Simulation summary

Within r²SCAN, AlMg3Sr4 (110) (space group P4/mmm, tetragonal) (11.4 Å slab) (remark: doubtful) is found to have a near-Fermi-level density of states (DOS, window half-width ≈ 0.2 eV) of 0.964 states/eV per atom. Within rev-vdW-DF2, TaZrHfS6 (space group P312, trigonal) is found to have a near-Fermi-level density of states (DOS, window half-width ≈ 0.2 eV) of 0.406 states/eV per atom. Al4MoTi (110) (space group Imma, orthorhombic) (8.2 Å slab) was studied in HSE12, where its near-Fermi-level density of states (DOS, window half-width ≈ 0.2 eV) equals 0.251 states/eV per atom, its spin polarization near the Fermi level equals -6.26 % and its largest single-site spin moment (m_max) equals 1.343 Bohr magnetons. AlZnRhIr (110) (space group F-43m, cubic) (4.2 Å slab) was studied in GGA-PBEsol, where its near-Fermi-level density of states (DOS, window half-width ≈ 0.2 eV) equals 0.937 states/eV per atom. hexagonal PdTe was studied in SCAN+rVV10, where its near-Fermi-level density of states (DOS, window half-width ≈ 0.2 eV) equals 0.476 states/eV per atom and its ⟨vF⟩ equals 6.326 10⁵ m/s. Within LDA, the (110) surface of Y2SbTe (space group P4/mmm) (15.3 Å film) (remark: doubtful) is found to have a near-Fermi-level density of states (DOS, window half-width ≈ 0.2 eV) of 0.433 states/eV per atom. The (110) surface of Ca3Mg4Sc (space group P4/mmm) (13.4 Å film) was studied in GGA-PBEsol, where its near-Fermi-level density of states (DOS, window half-width ≈ 0.2 eV) equals 1.052 states/eV per atom. Within HSE, Nb3Ge2 (100) (space group P4/mbm, tetragonal) (13.6 Å slab) is found to have a near-Fermi-level density of states (DOS, window half-width ≈ 0.2 eV) of 0.375 states/eV per atom. Within optB88-vdW, InCuNi2 (space group I4/mmm, tetragonal) is found to have a near-Fermi-level density of states (DOS, window half-width ≈ 0.2 eV) of 0.387 states/eV per atom and a ⟨vF⟩ of 6.391 10⁵ m/s. Within rev-vdW-DF2, Nb2PtSe6 (space group C2/m, monoclinic) is found to have a near-Fermi-level density of states (DOS, window half-width ≈ 0.2 eV) of 0.207 states/eV per atom. A (110) film of IrSr2 (thickness of about 8 Å, with substitution of the outermost Ir by Co) was studied in mBEEF, where its near-Fermi-level density of states (DOS, window half-width ≈ 0.2 eV) equals 0.807 states/eV per atom, its spin polarization near the Fermi level equals -35.14 % and its largest single-site spin moment (m_max) equals 1.875 Bohr magnetons. Within HSE, Pd2SrSi2 (space group I4/mmm, tetragonal) is found to have a near-Fermi-level density of states (DOS, window half-width ≈ 0.2 eV) of 0.465 states/eV per atom.